RhNiCuGa in F-43m, (110) surface, 10.2 Å film by HISS -> WF 4.85 eV
tetragonal NbV2Mo (110) in P4/mmm, 4.3 Å thick layer by HSE12 -> WF 4.52 eV
trigonal Mg3IrCu2 (10-10) in P-3m1, 11.4 Å thick layer by rev-vdW-DF2 -> WF 3.99 eV
tetragonal Co4PdAl5 (110) in P4/mmm, 6.0 Å thick layer by r2SCAN meta-GGA (remark: doubtful) -> WF 4.93 eV
tetragonal MgInSnBi (110) in P4mm, 12.2 Å thick layer by HSE06 hybrid DFT (remark: doubtful: the cells may differ in a second way, such as a distortion that only some of them made, so their differences needn't come from the stated change) -> WF 3.99 eV
NbRuGe in P-6m2, (11-20) surface, 4.2 Å film by r2SCAN meta-GGA -> WF 4.55 eV
Fe3Pt2Pd, (101) film, about 10 Å thick ({301} on the underlying tetragonal axes) by v2-sregTM -> WF 4.57 eV
tetragonal CaLaZn (100) in I4mm, 9.0 Å thick layer by HSE06 hybrid DFT -> WF 2.98 eV
orthorhombic MnFe3Co (110) in Imm2, 4.0 Å thick layer by HSE06 hybrid DFT (remark: doubtful) -> WF 4.73 eV
hexagonal Sc2SnN (11-20) in P63/mmc, 8.2 Å thick layer by DFT (PBEsol) -> WF 3.28 eV
TiNiSi2, (100) film, about 11 Å thick (on the ordered crystal's own axes), with Ta for the outermost Ti by rev-vdW-DF2 -> WF 4.85 eV
orthorhombic ZrNbSb (100) in Pnma, 3.7 Å thick layer by r2SCAN+SOC -> WF 3.55 eV